[PBE+D3(BJ)] LuLaTe6 (space group Amm2), +2.4% uniaxial strain along [100]: longest Lu bond length in the first coordination shell = 3.290 Å, mean strain normal to the load axis = -0.890 %
[SevenNet-0 (machine-learned potential)] Co2AgCu (space group R3m), +1% biaxial strain in the (0001) plane: strain energy Es = 2.562 meV per atom, average in-plane normal stress (+ tensile, − compressive) = 3.071 GPa
[PBEsol] Cr₃Nb₂Ti₃N₈ (space group Pm), under biaxial strain of +1.2% in the (010) plane: longest Ti bond length in the first coordination shell = 2.193 Å, lattice strain Δd/d0 of the (010) planes = -0.841 %
[r2SCAN] Al₃N₂P (space group P3m1): density of states N(E) averaged over approximately EF ± 0.4 eV = 0.082 states/eV per atom
[r2SCAN] ZnCdMg₂S₄ (space group Pm): mean atomic volume = 22.5 Å3/atom
[PET-OMat-S (machine-learned potential)] Zn₃Cd₂CuO₆ (space group P3m1) (remark: without LO-TO splitting): highest Γ-point phonon frequency = 538 1/cm
[PBEsol] Pt₂CoFe (space group Fm3̄m) (remark: not the ground state): density = 15.73 g/cc, average distance from each atom to its closest neighbor = 2.587 Å, a-axis lattice constant = 5.973 Å, mean distance between the platinum site and the 8 closest atoms = 2.587 Å
[PBE] AlInSc₃N₅ (space group Imm2), under biaxial strain of -1.5% in the (001) plane: longest In bond length in the first coordination shell = 2.314 Å, lattice strain Δd/d0 of the (001) planes = 0.807 %
[PET-MAD-S 1.6 (machine-learned potential)] MoZrCN (space group P3̄m1): mean atomic volume = 11.8 Å3/atom
[PET-OMat-S (machine-learned potential)] InBNSb (space group P3m1) (remark: without LO-TO splitting): highest Γ-point phonon frequency = 812 1/cm
[LDA] aluminium antimonide (AlSb): Voigt-Reuss-Hill Poisson ratio ν_VRH = 0.270, estimated Vickers hardness (empirical correlation) = 4.615 GPa, polycrystalline longitudinal sound velocity = 4.763 km s⁻¹, polycrystalline shear wave velocity = 2.672 km s⁻¹, θD from elastic constants = 288.6 K [lab value: Poisson's ratio = 0.33 (zincblende), Knoop hardness = 395 kgf/mm² (sphalerite, 25 g load), longitudinal speed of sound = 4.85 km/s (298 K), transverse speed of sound = 2.84 km/s, Debye temperature = 292 K (zincblende, 300 K)]
[SevenNet-0 (machine-learned potential)] Ru6BSi2 (space group P-62m): elastic stiffness constant C44 = 56.82 GPa, Voigt-Reuss-Hill Poisson ratio ν_VRH = 0.461
[MACE-MPA-0 (machine-learned potential)] CoNi4Si10 (space group R-3m): Voigt–Reuss–Hill shear modulus = 55.77 GPa, Hill Young's modulus EH = 151.1 GPa, elastic stiffness constant C11 = 255.5 GPa, elastic stiffness constant C12 = 136.8 GPa, elastic stiffness constant C13 = 127.8 GPa, elastic stiffness constant C33 = 265.5 GPa
[RPBE] AlGa₂SbAs₂ (space group Pm): calculated electronic band gap = 0.35 eV
[PBE] Hf5CN4 (space group I4/mmm), -4.5% uniaxial strain along [110]: a-axis lattice constant = 3.159 Å, lattice constant c = 23.04 Å, density = 13.90 g/cc, average distance from each atom to its closest neighbor = 2.174 Å, distance from nitrogen to the closest atom in its first coordination shell = 2.174 Å, longest N bond length in the first coordination shell = 2.338 Å
[PBE+D3] cubic antiperovskite Ca₃NP (remark: without LO-TO splitting): highest Γ-point phonon frequency = 385 1/cm
[rVV10] ScGe₂SbTe₅ (space group P3m1): B0 = 41 GPa
[PBEsol] stannite CdCu₂SiTe₄: calculated Eg (direct) = 0.354 eV
[LDA] PdAs₆H₁₂O₄ (space group C2/m): directional harmonic mean hole mass ⟨1/mh*⟩⁻¹ = 1.530 m_0
[PET-OMAD-S+D3(BJ) (machine-learned potential)] Li₂K₂AsBr (space group R3m): mean atomic volume = 30.3 Å3/atom
[PBE] titanium(IV) oxide (anatase), -2.25% uniaxial strain parallel to [001]: mean strain normal to the load axis = 0.662 %
[HSE06] ordered Hg₀.₂₅Zn₀.₇₅Te (space group P3m1): calculated electronic band gap = 1.09 eV
[PBEsol] ordered Cd₀.₅Hg₀.₅Te (space group P4̄m2), under 1 GPa: mean atomic volume = 33.6 Å3/atom
[PBEsol] ordered Sc₀.₆In₀.₄N (space group R3̄m), under 4 GPa: calculated Eg (direct) = 1.773 eV